Calculated properties

compound, space group, functional, remark, V/N [Å^3/atom]
SnPt3S8, P-3m1, HSE06+D3, -, 19.9
Cr2Pd6Ni, Fmmm, PBEsol, not the ground state, 13.7
RhSeI, P21/m, SevenNet-0+D3(BJ) (machine-learned potential), doubtful: it relaxed to a cell whose proportions differ from the given one's by over 8%, 24.4
TiNbSe, P4/nmm, r2SCAN+rVV10, -, 18.6
CaNiAgGe, P4/nmm, r2SCAN, -, 19.7
MgPt4Pd4, I4/mmm, r2SCAN, -, 15.1
CsPbSb, Cmc21, PET-MAD-S 1.6+D3(BJ) (machine-learned potential), -, 42.7
CuAl2Ru2, P4/m, r2SCAN, -, 13.2
Zr2TaNb2Fe, C2/m, r2SCAN, -, 18.6
Zr2TiCo3Cu6, Fmmm, SevenNet-l3i5 (machine-learned potential), -, 13.4
PtSiS, Pca21, PET-OMAD-S (machine-learned potential), -, 16.0
MgPbP2, I-42d, PBEsol, -, 26.2